DFT results

Q: What does r2SCAN+rVV10 give for CuUI$_6$ (space group C2, #5)?
A: The closest Cu–I contact distance is 2.60 Å and the closest U–I contact distance is 2.89 Å.

Task: estimate the DFT (r2SCAN) result for La2NiSiN (space group P21/m).
Answer: plasma frequency 2.27 eV, square root of the mean-square Fermi velocity 2.82 ×10⁵ m/s, ρ$_0$ × λ 30.2 ×10⁻¹⁶ Ω m², lowest Drude plasma frequency 1.20 eV, maximum Drude plasma frequency 3.50 eV and figure of merit ρλ along the optimal transport axis 13.7 ×10⁻¹⁶ Ω m²

Q: What does hybrid DFT (HSE06) give for Cs$_3$Mo$_2$I$_9$ (space group P6$_3$/mmc, #194)?
A: The computed minimum direct band gap is 2.74 eV.

Task: estimate the DFT (r2SCAN) result for Li$_2$Sr$_8$B$_{20}$O$_{36}$(B$_2$O$_5$)(OH)$_2$ (space group P$\bar{1}$, #2).
Answer: average Bader volume per Li atom 2.9 Å3, average Bader volume per Sr atom 16.8 Å3, average Bader volume per H atom 3.4 Å3, average Bader volume per B atom 1.3 Å3 and average Bader volume per O atom 14.4 Å3